| Formula | Space group | Theory | Result |
|---|---|---|---|
| Sr6ZnGa3 | P21/m | r2SCAN meta-GGA | d_NN(Ga–Ga) 2.59 angstrom; nearest-neighbour bond length d(Sr–Ga) 3.24 angstrom; nearest-neighbour bond length d(Sr–Zn) 3.38 angstrom |
| Au4Ga2Sn | Cmmm | r2SCAN meta-GGA | nearest-neighbour bond length d(Au–Ga) 2.56 angstrom; nearest-neighbour bond length d(Au–Sn) 2.92 angstrom |
| Mg2Pt2Ga | C2/c | r2SCAN meta-GGA | nearest-neighbour bond length d(Pt–Ga) 2.45 angstrom; nearest-neighbour bond length d(Mg–Pt) 2.76 angstrom |
| ScAu8 | I4/mmm | r2SCAN meta-GGA | d_NN(Au–Au) 2.87 angstrom; nearest-neighbour bond length d(Sc–Au) 2.89 angstrom |
| Ba2Pt3Ga | Pmm2 | r2SCAN meta-GGA | nearest-neighbour bond length d(Pt–Ga) 2.44 angstrom; d_NN(Pt–Pt) 2.61 angstrom; nearest-neighbour bond length d(Ba–Pt) 3.29 angstrom |
| C14H12O2Se | C2/c | r²SCAN+rVV10 | nearest-neighbour bond length d(C–H) 1.08 angstrom; d_NN(C–C) 1.38 angstrom; nearest-neighbour bond length d(C–O) 1.40 angstrom; nearest-neighbour bond length d(C–Se) 1.94 angstrom |
| Ba2SrPoO6 | R-3 | r2SCAN meta-GGA | nearest-neighbour bond length d(Po–O) 2.05 angstrom; nearest-neighbour bond length d(Sr–O) 2.42 angstrom; nearest-neighbour bond length d(Ba–O) 2.72 angstrom |
| VMnGa2 | P4/mmm | r2SCAN meta-GGA | d_NN(Ga–Ga) 2.70 angstrom; nearest-neighbour bond length d(V–Mn) 2.70 angstrom |
| ZrNi2Pt | P4/mmm | r2SCAN meta-GGA | nearest-neighbour bond length d(Ni–Pt) 2.70 angstrom; nearest-neighbour bond length d(Zr–Ni) 2.70 angstrom |
| Pd2AgSi4 | R-3m | r2SCAN meta-GGA | nearest-neighbour bond length d(Pd–Si) 2.43 angstrom; nearest-neighbour bond length d(Pd–Ag) 2.67 angstrom |
| Y3ScSb2 | Immm | r²SCAN+rVV10 | nearest-neighbour bond length d(Y–Sc) 3.11 angstrom; nearest-neighbour bond length d(Sc–Sb) 3.12 angstrom; nearest-neighbour bond length d(Y–Sb) 3.13 angstrom |
| Cs2NaPuCl6 | Fm-3m | r²SCAN+U | nearest-neighbour bond length d(Pu–Cl) 2.71 angstrom; nearest-neighbour bond length d(Na–Cl) 2.74 angstrom; nearest-neighbour bond length d(Cs–Cl) 3.85 angstrom |
| Sr3CrAs3 | Cmce | r²SCAN+rVV10 | nearest-neighbour bond length d(Cr–As) 2.45 angstrom; nearest-neighbour bond length d(Sr–As) 3.06 angstrom |
| BaZnMnTe3 | Cmcm | r²SCAN+rVV10 | nearest-neighbour bond length d(Zn–Te) 2.62 angstrom; nearest-neighbour bond length d(Mn–Te) 2.97 angstrom; nearest-neighbour bond length d(Ba–Te) 3.50 angstrom |
| ScRh2Zn | P4/mmm | r2SCAN meta-GGA | nearest-neighbour bond length d(Rh–Zn) 2.67 angstrom; nearest-neighbour bond length d(Sc–Rh) 2.67 angstrom |
| LaMg2 | P63/mmc | r2SCAN meta-GGA | d_NN(Mg–Mg) 3.07 angstrom; nearest-neighbour bond length d(La–Mg) 3.61 angstrom |
| Th2AlSi2 | Immm | r2SCAN meta-GGA | d_NN(Si–Si) 2.47 angstrom; nearest-neighbour bond length d(Al–Si) 2.69 angstrom; nearest-neighbour bond length d(Th–Si) 3.11 angstrom |
| SrCaFeSnO6 | F-43m | r²SCAN+U | nearest-neighbour bond length d(Fe–O) 1.92 angstrom; nearest-neighbour bond length d(Sn–O) 2.02 angstrom; nearest-neighbour bond length d(Ca–O) 2.78 angstrom; nearest-neighbour bond length d(Sr–O) 2.78 angstrom |
| Ti2Ru3As2 | R3m | r2SCAN meta-GGA | nearest-neighbour bond length d(Ru–As) 2.52 angstrom; nearest-neighbour bond length d(Ti–Ru) 2.52 angstrom |
| CaRhIn4 | Pmma | r2SCAN meta-GGA | nearest-neighbour bond length d(Rh–In) 2.60 angstrom; nearest-neighbour bond length d(Ca–Rh) 3.05 angstrom |
| Hf4AuGeN2 | P-6m2 | r2SCAN meta-GGA | nearest-neighbour bond length d(Hf–N) 2.24 angstrom; nearest-neighbour bond length d(Hf–Ge) 2.81 angstrom; nearest-neighbour bond length d(Hf–Au) 2.90 angstrom |
| Pb8MnFe2F24 | P21/c | r²SCAN+U | nearest-neighbour bond length d(Fe–F) 1.92 angstrom; nearest-neighbour bond length d(Mn–F) 2.07 angstrom; nearest-neighbour bond length d(Pb–F) 2.32 angstrom |
| LaGdO2I2 | P4mm | r²SCAN+rVV10 | nearest-neighbour bond length d(Gd–O) 2.30 angstrom; nearest-neighbour bond length d(La–O) 2.37 angstrom; nearest-neighbour bond length d(Gd–I) 3.42 angstrom; nearest-neighbour bond length d(La–I) 3.44 angstrom |
| Ni5GeS2 | I4/mmm | r²SCAN+rVV10 | nearest-neighbour bond length d(Ni–S) 2.19 angstrom; nearest-neighbour bond length d(Ni–Ge) 2.50 angstrom; d_NN(Ni–Ni) 2.50 angstrom |
| Sr3Pd2Sn2 | Pbcm | r2SCAN meta-GGA | nearest-neighbour bond length d(Pd–Sn) 2.76 angstrom; nearest-neighbour bond length d(Sr–Pd) 3.12 angstrom; nearest-neighbour bond length d(Sr–Sn) 3.28 angstrom |
| MoCrGaC | P-6m2 | r2SCAN meta-GGA | nearest-neighbour bond length d(Cr–C) 2.00 angstrom; nearest-neighbour bond length d(Mo–C) 2.13 angstrom; nearest-neighbour bond length d(Cr–Ga) 2.69 angstrom; nearest-neighbour bond length d(Mo–Ga) 2.75 angstrom |
| β-LaNi5H7 | - | r2SCAN meta-GGA | nearest-neighbour bond length d(Ni–H) 1.59 angstrom; nearest-neighbour bond length d(La–H) 2.54 angstrom |
| Sc3RhGaAl2Si2 | Amm2 | r2SCAN meta-GGA | nearest-neighbour bond length d(Ga–Si) 2.54 angstrom; nearest-neighbour bond length d(Al–Si) 2.55 angstrom; nearest-neighbour bond length d(Rh–Al) 2.55 angstrom; nearest-neighbour bond length d(Sc–Rh) 2.74 angstrom |
| Sc6Zn5Al | Cmmm | r2SCAN meta-GGA | nearest-neighbour bond length d(Sc–Zn) 2.85 angstrom; nearest-neighbour bond length d(Sc–Al) 2.91 angstrom |
| BaPb2MnCl8 | P2/m | r²SCAN+U+rVV10 | nearest-neighbour bond length d(Mn–Cl) 2.55 angstrom; nearest-neighbour bond length d(Pb–Cl) 2.88 angstrom; nearest-neighbour bond length d(Ba–Cl) 3.02 angstrom |
| Cu2Al6O5(BO3)4 | Cm | r2SCAN meta-GGA | nearest-neighbour bond length d(B–O) 1.36 angstrom; nearest-neighbour bond length d(Al–O) 1.79 angstrom; nearest-neighbour bond length d(Cu–O) 1.86 angstrom |
| orthorhombic perovskite HoGaO3 | - | r2SCAN meta-GGA | nearest-neighbour bond length d(Ga–O) 1.97 angstrom; nearest-neighbour bond length d(Ho–O) 2.22 angstrom |